First-principles data

Crystal & Space group & System & Functional & Remark & ⁶⁹Ga principal hyperfine coupling constant (smallest in magnitude) [MHz] & Gallium-69 hyperfine parameter along the principal axis of second-strongest coupling [MHz] & ⁶⁹Ga A-tensor eigenvalue of largest magnitude [MHz] \\
\hline
wurtzite GaN & P63mc & Co on Ga's site, charge +1, spin 5/2, about C3v symmetry, nucleus: Ga with 4 N at 1.94 to 1.96 Å, 5.2 Å from the atom with the most spin & HSE06 & the isotropic part lacks core polarization & -1.58 & -1.61 & -1.61 \\
ZB gallium arsenide & - & palladium-on-gallium substitution, charge -1, spin 1, about C3v symmetry, nucleus: Ga with 4 As at 2.41 to 2.47 Å, 3.95 Å from the atom with the most spin, mean of 3 alike & HSE06 & the ground state is unsure; sensitive to the k-mesh; the isotropic part lacks core polarization & 25.5 & 25.5 & 31.6 \\
β-gallium oxide & C2/m & rhenium-on-gallium substitution, charge +3, spin 1/2, on the Ga site with 6 O at a mean 2.00 Å, about Cs symmetry, nucleus: Ga with 4 O at 1.81 to 1.92 Å, 3.42 Å from the atom with the most spin, mean of 2 alike & HSE06 & the isotropic part lacks core polarization & 46.5 & 46.9 & 59.3 \\
zinc-blende gallium phosphide & F$\bar{4}$3m & complex formed by a vacancy on the phosphorus sublattice and hydrogen at an interstitial site, charge -1, spin 1/2, about Cs symmetry, nucleus: Ga with 1 H at 2.29 Å and 3 P at 2.39 to 2.40 Å, with the most spin & HSE06 & the isotropic part lacks core polarization & 2334 & 2338 & 2556 \\
theta-alumina & C2/m & complex formed by a gallium-on-aluminum substitution and a hafnium-on-aluminum substitution, charge 0, spin 1/2, on the Al site with 4 O at a mean 1.77 Å and the Al site with 6 O at a mean 1.93 Å, about C1 symmetry, nucleus: Ga with 4 O at 1.86 to 1.87 Å, part of the defect, 2.93 Å from the atom with the most spin & HSE06 & this charge is never the stable one; the isotropic part lacks core polarization & 558 & 562 & 645 \\